DFT results

trigonal GeBi<sub>4</sub>Te<sub>7</sub> (space group P-3m1), Va<sub>Bi</sub><sup>×</sup> center (site 2 of 2), 36-atom cell
functional: vdW-DF-cx
remark: doubtful: the moment doesn't fit the electron count, so bands are partly filled on this k-mesh
net μ<sub>spin</sub> per cell: 1.384 μB
maximum atom-resolved spin moment: 0.313 μB

hexagonal Mo<sub>2</sub>S<sub>3</sub>Se (space group P-6m2), Nb<sub>Mo</sub> center (site 1 of 3), 1 in 12
functional: PBE+D3(BJ)
remark: doubtful
net μ<sub>spin</sub> per cell: 0.188 μB
maximum atom-resolved spin moment: 0.040 μB

C, B<sub>C</sub> center in a sheet, under +2% of biaxial strain in its plane, 12.5% B
functional: DFT-LDA
remark: doubtful
net μ<sub>spin</sub> per cell: 0.110 μB
maximum atom-resolved spin moment: 0.010 μB

ScInN2 (space group R-3m), Pb substituting for In, under -2% of biaxial strain in the (0001) plane ({111} on the underlying cubic axes), 1 in 7
functional: GGA-PBE
remark: doubtful
net μ<sub>spin</sub> per cell: 0.129 μB
maximum atom-resolved spin moment: 0.020 μB

O1-NiO<sub>2</sub> (space group P-3m1), Co<sub>Ni</sub> center, under -0.5% of biaxial strain in the (0001) plane, 1 in 9
functional: HSE
net μ<sub>spin</sub> per cell: 1 μB
maximum atom-resolved spin moment: 1.091 μB

trigonal CdHgS<sub>2</sub> (space group P3m1), P<sub>S</sub> center (next to 1 Cd and 3 Hg), 1 in 18
functional: GGA-PBEsol
remark: doubtful
net μ<sub>spin</sub> per cell: 0.449 μB
maximum atom-resolved spin moment: 0.060 μB

trigonal Ga<sub>8</sub>Se<sub>5</sub>S<sub>3</sub> (space group P3m1), Zn<sub>Ga</sub> center (site 7 of 8), 1 in 24
functional: PBE+D3(BJ)
remark: doubtful
net μ<sub>spin</sub> per cell: 0.122 μB
maximum atom-resolved spin moment: 0.013 μB

alpha-Si<sub>3</sub>N<sub>4</sub>, Sb<sub>Si</sub> center (site 2 of 2), 1 in 12
functional: GGA-PBEsol
net μ<sub>spin</sub> per cell: 1 μB
maximum atom-resolved spin moment: 0.202 μB

α-quartz GeO2 (space group P3121), H substituting for O, 1 in 18
functional: PBE+D3
net μ<sub>spin</sub> per cell: 1 μB
maximum atom-resolved spin moment: 0.307 μB

cubic Cs<sub>2</sub>HfCl<sub>6</sub> (space group Fm-3m), Se<sub>Cl</sub> center, 1 in 24
functional: GGA-PBE
net μ<sub>spin</sub> per cell: 1 μB
maximum atom-resolved spin moment: 0.485 μB

rhombohedral Al<sub>5</sub>P<sub>3</sub>As<sub>2</sub> (space group R3m), Sn<sub>As</sub> center (site 1 of 2), 1 in 8
functional: r²SCAN
remark: doubtful: the moment doesn't fit the electron count, so bands are partly filled on this k-mesh
net μ<sub>spin</sub> per cell: 0.556 μB
maximum atom-resolved spin moment: 0.081 μB

Li3AgBe4P4 (space group I4mm), neutral P vacancy (site 1 of 3), 24-atom cell
functional: RPBE
net μ<sub>spin</sub> per cell: 0.925 μB
maximum atom-resolved spin moment: 0.100 μB

tetragonal NaTaO<sub>3</sub>, H<sub>i</sub><sup>×</sup> center, 30-atom cell
functional: DFT-LDA
net μ<sub>spin</sub> per cell: 1 μB
maximum atom-resolved spin moment: 0.323 μB

cubic Li<sub>3</sub>Sb, Va<sub>Li</sub><sup>×</sup> center (next to 8 Li), 32-atom cell
functional: GGA-PBEsol
remark: doubtful: the moment doesn't fit the electron count, so bands are partly filled on this k-mesh
net μ<sub>spin</sub> per cell: 0.625 μB
maximum atom-resolved spin moment: 0.034 μB

trigonal GaAs (space group P3m1), Fe<sub>Ga</sub> center, 1 in 18
functional: r2SCAN+rVV10
net μ<sub>spin</sub> per cell: 4.994 μB
maximum atom-resolved spin moment: 3.516 μB

HfSe<sub>2</sub>, Va<sub>Se</sub><sup>×</sup> center in a sheet, 36-atom cell
functional: HSE
remark: doubtful
net μ<sub>spin</sub> per cell: 0.000 μB